DFT results

We ran HISS+SOC on the WPd4 (0 0 1) surface in I4/m, #87 (9.6 Å thick film) (remark: doubtful: it includes the strain energy of another functional's geometry) and found that its E_surf is 2.2 J/m^2.
When the Ag2PbBr4 (1 1 0) surface in C2/m, #12 (12.7 Å thick film) is calculated with HSE06 (remark: doubtful: it includes the strain energy of another functional's geometry), the E_surf is 0.2 J/m^2.
When the AuAgSb (1 1 0) surface in F-43m, #216 (13.6 Å thick film) is calculated with PBEsol, the E_surf is 0.6 J/m^2.
We ran PBEsol on the Pt2Pd5 (0 0 1) surface in C2/m, #12 (6.1 Å thick film) and found that its E_surf is 2.0 J/m^2.
When the Ti2W (0 1 0) surface in P21/m, #11 (8.9 Å thick film) is calculated with r2SCAN, the E_surf is 2.2 J/m^2.
When the Ca3PdAl3Ge2 (10-10) surface in P-62m, #189 (12.0 Å thick film) is calculated with PBEsol, the E_surf is 1.1 J/m^2.
We ran AM05 on the LaAuIn (0 1 0) surface in Pnma, #62 (9.6 Å thick film) (remark: doubtful: it includes the strain energy of another functional's geometry) and found that its E_surf is 1.1 J/m^2.
We ran HISS on the SrAuP (0 0 1) surface in P213, #198 (6.5 Å thick film) (remark: doubtful: it includes the strain energy of another functional's geometry) and found that its E_surf is 0.8 J/m^2.
When the (010) surface of TiSi3C4 in Cm (4.7 Å film) is calculated with PBEsol, the E_surf is 2.4 J/m^2.
We ran PBEsol on the K2MgSnTe4 (1 0 0) surface in I-42m, #121 (17.1 Å thick film) and found that its E_surf is 0.2 J/m^2.
When the Ir3Si2 (11-20) surface in P-3m1, #164 (4.0 Å thick film) is calculated with HSE12 (remark: doubtful: it includes the strain energy of another functional's geometry), the E_surf is 2.7 J/m^2.
When the Sn2GeSe3 (11-20) surface in P3m1, #156 (8.2 Å thick film) is calculated with HSE06, the E_surf is 0.1 J/m^2.